DFT results

compound	space group	case	functional	remark	result
the intermediate in the aqueous oxidation of the Si-Si bond of SiH(OH)-Si on an edge of a ten-atom cage cut from silicon and capped with H, as on a (100) face (a cluster model of silicon) by H2SO5	-	3 further explicit waters, etchant at 1 mol/L, its parts already together, multistep oxidation; at this point: adduct	ωB97M-V/SMD//B3LYP-D4	-	Wiberg bond order (WBO) of the silicon–silicon bond to the leaving group 0.87; IAO-derived charge of the silicon center 0.88 e; IAO-derived partial atomic charge on the Si being displaced -0.03 e
pseudomorphic Al0.25Ga0.75N/GaN(0001)	-	N vacancy (charge +1; 1.6 Å into the Al0.25Ga0.75N from the interface at the N face (000-1) of GaN; nearest its centre are Ga at 2.0 Å, Ga at 2.0 Å and Ga at 2.0 Å) in a stack	PBEsol on HSE06 geometries	atoms' shifts narrowly missed their lab check; one small model of the interface; the alloy is an ordered stand-in	average initial-state Ga 2p BE shift due to the defect for 3 atoms 2.0 Å from its center 0.89 eV; defect-induced initial-state ΔEB(Al 2p) for one atom at a distance of 2.0 Å from the defect center 1.07 eV; average initial-state N 1s BE shift due to the defect for 5 atoms 3.1 Å from its center 0.49 eV; initial-state ΔBE(N 1s) due to the defect (avg. of 5 atoms, lower ΔBE of 2 site types 3.2 Å from defect center) 0.47 eV; defect-induced N 1s BE shift without final-state effects (one atom 3.2 Å from the defect center, higher signed value of the 2 site types there) 0.56 eV; defect-induced initial-state ΔEB(Ga 2p) for one atom at a distance of 3.2 Å from the defect center 0.37 eV
amorphous In-Ga-O with In:Ga = 1:2	-	In atom (bonded to 6 O at 2.10 to 2.39 Å), defect-free quenched configuration #7	DFT-r2SCAN	such values missed their lab check, which had only other elements; a learned potential made the glass	C_Q(¹¹⁵In) 148 MHz; quadrupole asymmetry parameter η 0.16
B on Si's site with added H near the interface of SiO2 on Si(001) (model 3)	-	7.7 Å into the Si from interface 1	DFT-r2SCAN	one site in one model; shallow levels aren't counted	defect charge stable across the Si bandgap 0.00 e
monoclinic ScAl7N8	Cm	Pt atom occupying a Sc lattice site, ordered alloy	DFT-r2SCAN	-	nearest-neighbour distance dNN of Pt (neighbour: N), charge -1 2.06 Å; Δr(Pt) from the lattice site, q = -1 0.43 Å; nearest-neighbour distance dNN of Pt (neighbour: N), charge -2 2.06 Å; Δr(Pt) from the lattice site, q = -2 0.56 Å; nearest-neighbour distance dNN of Pt (neighbour: N), charge -3 2.08 Å; Δr(Pt) from the lattice site, q = -3 0.65 Å
β-silicon carbide	-	Cu atom occupying a Si lattice site, 3C polytype, charge 0, spin 3/2, about Td symmetry, nucleus: Cu with 4 C at 2.01 Å, part of the defect and with the most spin	DFT-HSE06	transition-metal guests' couplings missed their lab check; much of the isotropic part may be the PAW potential's error; the orbital term is left out, and may be large	isotropic ⁶³Cu HFCC -162 MHz
Ni2Si	Pnma	free-standing 0.81 nm diameter [100] nanowire, 24 atoms per repeat, as Ni16Si8, 300 K, current along the wire	PBEsol on rescaled r²SCAN geometries	not checked against measurements; partly reconstructed from the ideal cut; very sensitive to the Fermi level	ballistic conductance Gb 2.46 G₀; specific ballistic conductance Gb/A 0.369 ×10¹⁵ S/m²; ballistic conductance per unit area normalised by its bulk value 0.538; CRTA conductivity divided by the bulk value at identical τ 0.302
SiO2/strained-Si0.75Ge0.25(110) (in-plane lattice constant of Si)	-	O atom (bonded to 1 P at 1.61 Å and 1 Si at 1.63 Å with an angle of 152°; bonded to the added P; 1.8 Å into the amorphous SiO2 from the interface) at a Si dangling bond (backed by two O and one Si) with P in place of the Si (charge 0; 1.5 Å into the amorphous SiO2 from the interface) in a stack	HSE06 ΔSCF	atoms' shifts narrowly missed their lab check; one small model of the interface	XPS binding-energy shift of O 1s from the same atom's defect-free value 0.12 eV
HfZrO4 (HZO)	Pc	Ta atom occupying a Hf lattice site adjacent to an interstitial H atom, N↑ − N↓ equivalent to 0 μB at q = 0 and 1 μB at q = -1, higher-lying local minimum at q = -1	HISS	this method missed its lab check	transition level ε(1-/0) measured from the VBM 5.36 eV; transition level ε(1-/0) measured down from the CBM 1.14 eV
fluorinated α-Al2O3(0001), with 15.3 bridging F per nm²	-	band of the antisymmetric Al-F stretch of F bonded to two Al (mixed with the Al-F stretch of F bonded to two Al; the higher in wavenumber of 2 such; 2 modes per cell), 1.4 nm² cell	DFT-PBEsol	-	mean bond distance of the stretching bonds 1.823 Å
SnS-type SnSiTe2 monolayer, SiTe side up and SnTe side down	-	fixed-lattice uniform reversal	DFT (LDA)	not checked against measurements	barrier to polarisation reversal 33.17 meV per 4-atom cell
W	Im-3m	randomly placed Cu atoms on W sites, 6.0 per 100 lattice sites	DFT-PBEsol	-	N(EF) 0.48 states/(eV atom)